[DFT (PBEsol)] WO3 (space group P212121), point defect S(O) (site 3 of 3), 1-in-24 replacement (remark: doubtful): unit cell dimension a = 5.332 Å, unit-cell parameter b = 5.446 Å, c-axis lattice parameter = 7.581 Å, ΔV_atom/V_atom = 0.837 %
[DFT (PBEsol)] La6BiO12 (space group R-3), F substituting for O (next to 1 Bi), 1 in 24: unit cell dimension a = 10.40 Å, c-axis lattice parameter = 9.908 Å, mean distance between the dopant and the closest atom = 2.387 Å, ΔV_atom/V_atom = 0.465 %
[DFT (r2SCAN)] scheelite-type LuVO4, point defect Pb(V), 1-in-4 replacement: unit cell dimension a = 5.083 Å, c-axis lattice parameter = 10.98 Å, average of the 4 shortest interatomic distances from the doping site = 2.046 Å, ΔV_atom/V_atom = 4.537 %
[DFT (r2SCAN)] NaHgPbSb (space group F-43m), Sn substituting for Sb, 1 in 8: unit cell dimension a = 7.681 Å, average of the 8 shortest interatomic distances from the doping site = 3.353 Å, ΔV_atom/V_atom = -0.559 %
[DFT (PBEsol)] Th3P4-type Hf3N4, point defect Pd(Hf), x_Pd = 16.7%: unit cell dimension a = 6.687 Å, average of the 8 shortest interatomic distances from the doping site = 2.334 Å, ΔV_atom/V_atom = 1.590 %
[DFT (PBEsol)] InB4Sb5 (space group Cm): unit cell dimension a = 6.642 Å, unit-cell parameter b = 19.74 Å, c-axis lattice parameter = 3.748 Å
[r2SCAN+rVV10] WMoTe4 (space group Cmm2): unit cell dimension a = 3.553 Å, unit-cell parameter b = 14.52 Å, c-axis lattice parameter = 6.122 Å, theoretical density = 8.311 g/cc, average nearest-neighbor distance ⟨d_NN⟩ = 2.719 Å, average spacing between neighboring layers = 7.260 Å
[DFT (PBEsol)] Fe4Pt5Ni (space group P4/mmm): unit cell dimension a = 2.684 Å, c-axis lattice parameter = 18.45 Å, theoretical density = 15.71 g/cc, average nearest-neighbor distance ⟨d_NN⟩ = 2.643 Å, closest atom–atom distance = 2.627 Å
[DFT (r2SCAN)] CdSiP2 (space group I-42d), Bi substituting for Cd, 1 in 10: unit cell dimension a = 5.784 Å, c-axis lattice parameter = 10.29 Å, average of the 4 shortest interatomic distances from the doping site = 2.768 Å, ΔV_atom/V_atom = 1.315 %
[DFT (r2SCAN)] LaRhAl4Si2 (space group P4/mmm): unit cell dimension a = 4.255 Å, c-axis lattice parameter = 8.014 Å
[DFT (r2SCAN)] CuAl2-type Ta2Ni, point defect Li(Ni), x_Li = 25%: unit cell dimension a = 6.221 Å, c-axis lattice parameter = 4.812 Å, average of the 10 shortest interatomic distances from the doping site = 2.606 Å, ΔV_atom/V_atom = 0.432 %
[DFT (r2SCAN)] Sn2Si5 (space group C2/m), point defect Bi(Si) (site 2 of 5), 1-in-30 replacement: unit cell dimension a = 7.123 Å, unit-cell parameter b = 4.111 Å, c-axis lattice parameter = 23.55 Å, average of the 4 shortest interatomic distances from the doping site = 2.801 Å, ΔV_atom/V_atom = 1.944 %
[DFT (r2SCAN)] NbPd14Zn (space group P4/mmm): unit cell dimension a = 5.557 Å, c-axis lattice parameter = 7.741 Å
[DFT (r2SCAN)] Mg7Au (space group Fm-3m), point defect Cd(Mg) (next to 12 Mg), 1-in-56 replacement: unit cell dimension a = 8.703 Å, average of the 12 shortest interatomic distances from the doping site = 3.053 Å, ΔV_atom/V_atom = -0.443 %
[DFT (r2SCAN)] rhombohedral Sb (space group R-3m): unit cell dimension a = 4.340 Å, c-axis lattice parameter = 11.62 Å [measured: a = 4.31 Å (trigonal)]
[DFT (r2SCAN)] ordered Sn0.375Ge0.3125Si0.3125 (space group P3m1), point defect Sb(Ge) (site 3 of 5), 1-in-15 replacement: unit cell dimension a = 4.207 Å, c-axis lattice parameter = 27.71 Å, average of the 4 shortest interatomic distances from the doping site = 2.811 Å, ΔV_atom/V_atom = 1.120 %
[DFT (r2SCAN)] SrCaMnSe3 (space group Cmcm), I substituting for Se (6-fold site), 1 in 18 (remark: not the ground state): unit cell dimension a = 4.201 Å, unit-cell parameter b = 13.89 Å, c-axis lattice parameter = 11.24 Å, average of the 2 shortest interatomic distances from the doping site = 2.873 Å, ΔV_atom/V_atom = 1.679 %
[DFT (r2SCAN)] Mg2Hg3Zn2Te7 (space group Cm), point defect Sb(Te) (site 5 of 7), x_Sb = 7.14%: unit cell dimension a = 19.86 Å, unit-cell parameter b = 4.482 Å, c-axis lattice parameter = 11.12 Å, average of the 4 shortest interatomic distances from the doping site = 2.712 Å, ΔV_atom/V_atom = -0.228 %
[DFT (r2SCAN)] In4GaP5 (space group I-4): unit cell dimension a = 9.187 Å, c-axis lattice parameter = 5.817 Å
[DFT (r2SCAN)] Ga3AlP2Sb2 (space group Amm2): unit cell dimension a = 4.097 Å, unit-cell parameter b = 8.191 Å, c-axis lattice parameter = 11.64 Å
[DFT (PBEsol)] gamma2-Cr5Al8: unit cell dimension a = 12.75 Å, c-axis lattice parameter = 7.673 Å [measured: a = 12.7, c = 7.9 Å (D8_10 (Cr5Al8 type), hexagonal setting)]
[r2SCAN+D3(BJ)] ZrSSe (space group P3m1), point defect Cl(Se) (site 5 of 5), 1-in-15 replacement: unit cell dimension a = 3.718 Å, c-axis lattice parameter = 30.09 Å, average of the 3 shortest interatomic distances from the doping site = 2.707 Å, ΔV_atom/V_atom = -0.454 %
[DFT (PBEsol)] Mg2SnSiN4 (space group I-4), under -1.5% of biaxial strain in the (001) plane: unit cell dimension a = 4.642 Å, c-axis lattice parameter = 8.974 Å
[DFT (r2SCAN)] TaPt2Pd (space group Pmmn), W substituting for Ta, 1 in 8: unit cell dimension a = 4.572 Å, unit-cell parameter b = 5.544 Å, c-axis lattice parameter = 4.855 Å, average of the 12 shortest interatomic distances from the doping site = 2.774 Å, ΔV_atom/V_atom = -0.329 %
[r2SCAN+D3(BJ)] SbTeI (space group C2/m), point defect Br(Te), 1-in-12 replacement: unit cell dimension a = 13.74 Å, unit-cell parameter b = 4.322 Å, c-axis lattice parameter = 9.347 Å, average of the 3 shortest interatomic distances from the doping site = 3.022 Å, ΔV_atom/V_atom = 0.012 %
[r2SCAN+rVV10] Sn2PtSe6 (space group C2/m): unit cell dimension a = 13.71 Å, unit-cell parameter b = 3.794 Å, c-axis lattice parameter = 8.802 Å
[DFT (r2SCAN)] Y2AuZn (space group P4/mmm): unit cell dimension a = 3.595 Å, c-axis lattice parameter = 7.047 Å
[r2SCAN+D3(BJ)] NbWS3Se (space group P3m1): unit cell dimension a = 3.281 Å, c-axis lattice parameter = 24.81 Å
[DFT (r2SCAN)] rutile TiO2, point defect Sr(Ti), 1-in-16 replacement: unit cell dimension a = 4.649 Å, c-axis lattice parameter = 3.010 Å, average of the 6 shortest interatomic distances from the doping site = 2.336 Å, ΔV_atom/V_atom = 4.190 %
[DFT (r2SCAN)] MgHgCdTe3 (space group P3m1), point defect In(Hg) (site 2 of 2), 1-in-6 replacement: unit cell dimension a = 4.648 Å, c-axis lattice parameter = 22.58 Å, average of the 4 shortest interatomic distances from the doping site = 2.909 Å, ΔV_atom/V_atom = 1.000 %
[DFT (r2SCAN)] Hf3ZrN (space group Pm-3m), point defect O(N), 1-in-8 replacement: unit cell dimension a = 4.509 Å, average of the 6 shortest interatomic distances from the doping site = 2.280 Å, ΔV_atom/V_atom = -0.024 %
[DFT (r2SCAN)] Ga2Al3P3Sb2 (space group Cm), Zn substituting for Ga (site 1 of 2), 1 in 6: unit cell dimension a = 13.53 Å, unit-cell parameter b = 3.984 Å, c-axis lattice parameter = 9.976 Å, average of the 4 shortest interatomic distances from the doping site = 2.452 Å, ΔV_atom/V_atom = -0.489 %